First-principles data

Nb2RhAl3 (P63/mmc), neutral Nb-on-Al antisite, 36-atom cell / r2SCAN+D3(BJ)-ATM / density of states within about 0.4 eV of the Fermi level: 0.540 states/eV per atom
cubic LaPd<sub>7</sub> (Fm-3m, no. 225), Zr substituting for La (Zr<sub>La</sub>), 1 in 4 / r2SCAN+SOC / density of states within about 0.4 eV of the Fermi level: 0.958 states/eV per atom